Calculated properties

Crystal	Symmetry	System	Theory	Remark	Result
tetragonal Ti2N	P4_2/mnm, No. 136	ruthenium atom occupying a nitrogen lattice site (Ru_N), rich limits set by the pure elements or spontaneous vacancies, ignoring other compounds	optB86b-vdW on r2SCAN geometries	not checked against measurements	Ru impurity formation energy in the Ti-rich limit, referenced to bulk Ru 2.99 eV; Ru impurity formation energy in the N-rich limit, referenced to bulk Ru 7.34 eV
H-free a-SiO_xC_y with 9 at.% C (cell composition Si42C10O64)	-	one CO2 molecule, at one cell's lowest site, centred 2.97 Å from the nearest atom of the undisturbed glass, closest contact O to O 2.96 Å	PBE0-D3(BJ) on r2SCAN+rVV10 geometries	not checked against measurements; the glass is a bond-switching model; for the intact gas, which may also react with the glass	energy of solution from the gas phase (negative if energetically favourable) -0.38 eV
Co atom inserted into amorphous SiO2	-	charge -1, Fermi level at mid-gap, mean over cells' lowest sites	HSE06 on r2SCAN geometries	not checked against measurements; a learned potential made the glass	formation energy with μ_Co set to the energy of an isolated Co atom 1.33 eV
extra molybdenum atom in amorphous hydrogenated silicon carbide (a-SiC:H) with H content of 42%	-	charge +2, Fermi level at mid-gap, mean over cells' lowest sites	HSE06 on r2SCAN geometries	not checked against measurements; the glass is a bond-switching model	formation energy with μ_Mo set to the energy of an isolated Mo atom -0.54 eV
IrAl	Pm-3m	P trapped at a vacancy of Ir, P next to 8 Al and 6 Ir, including the vacancy's formation, P taken from P2 gas, removed Ir referred to the pure element	r2SCAN+rVV10 on rescaled r2SCAN geometries	not checked against measurements; the real crystal is probably full of vacancies, unlike this ideal one	energy of solution ΔE_sol (ZPE not included) 2.58 eV; dissolution energy with r2SCAN zero-point correction 2.60 eV
cubic RuSi	Pm-3m, No. 221	H bound to the Ru vacancy, H next to 1 Ru and 4 Si, including the vacancy's formation, H taken from H2 gas, removed Ru referred to the pure element	RPBE on rescaled r2SCAN geometries	not checked against measurements	energy of solution ΔE_sol (ZPE not included) 2.83 eV; dissolution energy with r2SCAN zero-point correction 2.89 eV
cubic ZrN	Fm-3m, No. 225	lithium atom occupying a zirconium lattice site (Li_Zr), rich limits set by the pure elements or spontaneous vacancies, ignoring other compounds	r²SCAN	not checked against measurements	Li impurity formation energy in the Zr-rich limit, referenced to bulk Li 0.62 eV; Li impurity formation energy in the N-rich limit, referenced to bulk Li -1.60 eV
amorphous hydrogenated silicon nitride (SiN:H) with 20 atomic percent hydrogen (simulation cell Si44N62H26)	-	one NO molecule, at one cell's lowest site, centred 2.97 Å from the nearest atom of the undisturbed glass, closest contact N to H 2.44 Å	r2SCAN on r2SCAN+rVV10 geometries	not checked against measurements; the glass is a bond-switching model; the search can miss sites where the gas takes an electron or reacts; a lower site may be missing	energy of solution from the gas phase (negative if energetically favourable) -0.21 eV